First-principles data

Nb3O24Sc11 (space group P1, No. 1), n-type conduction; r2SCAN + spin-orbit coupling (remark: The electrons are so heavy that they may hop rather than move in bands, which the calculation assumes); thermopower S with 1e+18 carriers/cm³ at 900 K -780 μV/K; thermopower S with 1e+19 carriers/cm³ at 900 K -581 μV/K; thermopower S with 1e+20 carriers/cm³ at 900 K -382 μV/K; thermopower S with 1e+21 carriers/cm³ at 900 K -180 μV/K
AgAl2CuO4 (space group P-6m2, No. 187), positive charge carriers (holes); HSE06 + spin-orbit coupling; thermopower S with 1e+18 carriers/cm³ at 900 K 843 μV/K; thermopower S with 1e+19 carriers/cm³ at 900 K 644 μV/K; thermopower S with 1e+20 carriers/cm³ at 900 K 446 μV/K; thermopower S with 1e+21 carriers/cm³ at 900 K 243 μV/K
CaTa2O6 (space group Pnma), holes; r2SCAN + spin-orbit coupling (remark: The holes are so heavy that they may hop rather than move in bands, which the calculation assumes); thermopower S with 1e+18 carriers/cm³ at 900 K 903 μV/K; thermopower S with 1e+19 carriers/cm³ at 900 K 705 μV/K; thermopower S with 1e+20 carriers/cm³ at 900 K 506 μV/K; thermopower S with 1e+21 carriers/cm³ at 900 K 310 μV/K
Ba2BrN (space group R-3m, No. 166), positive charge carriers (holes); HSE06 + spin-orbit coupling; thermopower S with 1e+18 carriers/cm³ at 900 K 817 μV/K; thermopower S with 1e+19 carriers/cm³ at 900 K 619 μV/K; thermopower S with 1e+20 carriers/cm³ at 900 K 421 μV/K; thermopower S with 1e+21 carriers/cm³ at 900 K 225 μV/K